Computed values

According to PBEsol, Na2LaYSe4 (P2/m) has a transverse elastic wave velocity in the polycrystal of 2.249 km s⁻¹ and a Debye temperature from elastic wave velocities of 249.7 K. According to PBEsol, BeZn2S3 (Imm2) has a transverse elastic wave velocity in the polycrystal of 3.365 km s⁻¹ and a Debye temperature from elastic wave velocities of 431.1 K. According to SevenNet-0 (machine-learned potential), Sr3Ca3Pt3Ag2Au (C2, no. 5) has a transverse elastic wave velocity in the polycrystal of 1.545 km s⁻¹ and a Debye temperature from elastic wave velocities of 172.5 K. At the PBEsol level, TiTa3Si2 (Fmm2, no. 42) shows a transverse elastic wave velocity in the polycrystal of 3.373 km s⁻¹ and a Debye temperature from elastic wave velocities of 445.5 K. According to PBEsol, Si3Ge3N8 (R-3m) has a transverse elastic wave velocity in the polycrystal of 6.148 km s⁻¹ and a Debye temperature from elastic wave velocities of 968.1 K. According to PBEsol, CuHgInTe2S (P1) has a transverse elastic wave velocity in the polycrystal of 1.698 km s⁻¹ and a Debye temperature from elastic wave velocities of 187.1 K. At the PBEsol level, Cd3ZnSe3Te (Pm, no. 6) shows a transverse elastic wave velocity in the polycrystal of 1.719 km s⁻¹ and a Debye temperature from elastic wave velocities of 189.5 K. According to PET-OMat-S (machine-learned potential), Sc2TaTi3Fe6 (I4mm, no. 107) has a transverse elastic wave velocity in the polycrystal of 3.289 km s⁻¹ and a Debye temperature from elastic wave velocities of 455.0 K.